DFT results

tetragonal Mg2InSn3 [P4/mmm] by DFT-r2SCAN → mean Bader basin volume (Mg) 7.9 Å³, mean Bader basin volume (In) 26.4 Å³, mean Bader basin volume (Sn) 35.7 Å³
trigonal CaMgIr2Ga2 [P-3m1] by DFT-r2SCAN → mean Bader basin volume (Ca) 14.1 Å³, mean Bader basin volume (Mg) 5.2 Å³, mean Bader basin volume (Ir) 28.1 Å³, mean Bader basin volume (Ga) 17.1 Å³
triclinic Cr8O21 [P-1] by r2SCAN+U → mean Bader basin volume (Cr) 7.3 Å³, mean Bader basin volume (O) 16.3 Å³
orthorhombic Ca2Au2Hg3 [Cmmm] by DFT-r2SCAN → mean Bader basin volume (Ca) 14.1 Å³, mean Bader basin volume (Au) 28.3 Å³, mean Bader basin volume (Hg) 28.5 Å³
monoclinic Mg3PdGa3 [C2/m] by DFT-r2SCAN → mean Bader basin volume (Mg) 6.7 Å³, mean Bader basin volume (Pd) 27.0 Å³, mean Bader basin volume (Ga) 26.1 Å³
monoclinic SrRuO3 [C2/c] by DFT-r2SCAN → mean Bader basin volume (Sr) 17.3 Å³, mean Bader basin volume (Ru) 11.4 Å³, mean Bader basin volume (O) 13.6 Å³
orthorhombic Sr2Cu3Sn5 [Ibam] by DFT-r2SCAN → mean Bader basin volume (Sr) 20.0 Å³, mean Bader basin volume (Cu) 18.6 Å³, mean Bader basin volume (Sn) 28.2 Å³
tetragonal TiNbNiAu [P4mm] by DFT-r2SCAN → mean Bader basin volume (Ti) 10.6 Å³, mean Bader basin volume (Nb) 16.9 Å³, mean Bader basin volume (Ni) 13.6 Å³, mean Bader basin volume (Au) 20.9 Å³